Formula  Case  Method  Remark  Surface energy (mean of both faces) [J/m²]  Energy relative to the bulk monoclinic (P21/c) phase [meV per cation]  Magnitude of the difference between its faces' vacuum levels [eV]
free-standing (001) slab of tetragonal (P42/nmc) HfO$_2$ with 6 cation layers  indexed on a 3.6 × 3.6 × 5.2 Å cell, 2×1 cell, bare  PBEsol on r2SCAN+rVV10 geometries  not checked against measurements; it may have no barrier to the lower form; only metastable  1.4  516.0  0.00